Computed values

1. GeH, Vac_Ge× in a sheet, 36-atom supercell, Ge-rich conditions: optB86b-vdW (remark: doubtful: it includes the strain energy of another functional's geometry) formation energy E_f 1.3 eV
2. trigonal TiCoNiSi₆ in No. 156, Co_Ni×, 36 atoms per supercell, pure elements as reference: rSCAN (remark: doubtful: it includes the strain energy of another functional's geometry) formation energy E_f -0.2 eV
3. SiGe in C2/m, neutral Cu interstitial, under -1% of biaxial strain in the (11-20) plane ({110} on the underlying cubic axes), 36-atom cell, Si-rich: LDA (remark: doubtful) formation energy E_f 1.6 eV
4. GeSi2C2Sn in P3m1, neutral C vacancy (next to 4 Si), 24-atom cell, from the pure elements: SevenNet-l3i5 (machine-learned potential) formation energy E_f -0.8 eV
5. rock salt HfN in No. 225, Vac_N×, 32-atom supercell, Hf-rich conditions: PBEsol formation energy E_f -0.4 eV
6. hexagonal WN in No. 186, Cᵢ×, 36-atom supercell, W-rich conditions: PBEsol formation energy E_f 1.4 eV
7. hexagonal La₃CuGeSe₇ in No. 173, Cu_Se× (site 1 of 3), 24 atoms per supercell, pure elements as reference: PBE formation energy E_f 3.0 eV
8. monoclinic ordered Si₀.₈₇₅Ge₀.₁₂₅ in No. 8, Ge_Si× (site 7 of 7), 32-atom supercell, Si-rich conditions: PBE formation energy E_f -0.2 eV
9. trigonal B₂NP in No. 156, P_N×, 36 atoms per supercell, pure elements as reference: PBEsol (remark: doubtful: it includes the strain energy of another functional's geometry) formation energy E_f 0.8 eV
10. WMo2S2Se4, neutral Mo vacancy (next to 4 S and 2 Se) in a sheet, 27-atom cell, from the pure elements: LDA (remark: doubtful: it includes the strain energy of another functional's geometry) formation energy E_f 6.6 eV
11. orthorhombic ZnSiO₃ in No. 44, Vac_O× (site 3 of 4), 30 atoms per supercell, pure elements as reference: SevenNet-0+D3(BJ) (machine-learned potential) formation energy E_f 6.6 eV
12. SnGeSSe3 in P3m1, neutral Se vacancy (site 3 of 3), 24-atom cell, from the pure elements: PBE+D3(BJ) formation energy E_f 0.8 eV
13. Ag2Al5 in R-3m, neutral Ag interstitial, 28-atom cell, Al-rich: MACE-MPA-0 (machine-learned potential) formation energy E_f 2.6 eV
14. GaAl3N4 in P-42m, neutral Li interstitial, under -3% of biaxial strain in the (001) plane, 32-atom cell, from the pure elements: MACE-MPA-0 (machine-learned potential) formation energy E_f 1.3 eV
15. rutile MgF₂, Vac_F×, 24-atom supercell, Mg-rich conditions: r2SCAN formation energy E_f 1.5 eV
16. rhombohedral Ag₂HfWS₆ in No. 146, Hf_Ag× (6-fold site), 30 atoms per supercell, pure elements as reference: SevenNet-l3i5 (machine-learned potential) formation energy E_f -5.0 eV
17. monoclinic ordered W₀.₇₅Mo₀.₂₅Te₂ in No. 6, Vac_Te× (site 8 of 8), 24 atoms per supercell, pure elements as reference: MACE-MPA-0 (machine-learned potential) (remark: doubtful: it includes the strain energy of another functional's geometry) formation energy E_f 1.8 eV
18. tetragonal ordered Hf₀.₇₅Zr₀.₂₅O₂ in No. 121, Vac_O× (site 1 of 2), 24 atoms per supercell, pure elements as reference: LDA (remark: doubtful: it includes the strain energy of another functional's geometry) formation energy E_f 6.8 eV
19. tetragonal ZrSiTe in No. 129, Si_Te×, 24 atoms per supercell, pure elements as reference: SCAN (remark: doubtful: it includes the strain energy of another functional's geometry) formation energy E_f 1.3 eV
20. BiSbSeTe2 in P1, neutral Se vacancy (3-fold site), 30-atom cell, from the pure elements: PBE+D3(BJ) formation energy E_f 1.8 eV
21. pyrite-type ZnSe₂, Vac_Zn×, 24-atom supercell, Zn-rich conditions: PBEsol formation energy E_f 1.8 eV
22. LiSbTe2 in R-3m, neutral Li-on-Sb antisite, under -1% of biaxial strain in the (0001) plane (on the ordered crystal's own axes), 28-atom cell, from the pure elements: PET-MAD-S 1.6 (machine-learned potential) formation energy E_f -1.2 eV
23. rhombohedral MoRe₃S₄Te₄ in No. 160, Vac_Te× (next to 3 Re), 24 atoms per supercell, pure elements as reference: r2SCAN (remark: doubtful: it includes the strain energy of another functional's geometry) formation energy E_f 2.4 eV
24. L11 NiCu in No. 166, Hᵢ×, 32-atom supercell, Cu-rich conditions: PBEsol formation energy E_f -0.2 eV